Simulation summary

Ta₆W₅Ru in #71 by DFT-r2SCAN -> E_form -0.19 eV/atom
SnSe2 in P21/c by rev-vdW-DF2 -> E_form -0.26 eV/atom; vs measured: SnSe2 (P-3m1): formation enthalpy = -121.34 kJ/mol
Y₈ON in #5 by MS1 -> density of electronic states g(E) within roughly 0.2 eV on either side of the Fermi level 1.322 states/eV per atom
Zn₃GeO in #221 by DFT-r2SCAN -> E_form -0.12 eV/atom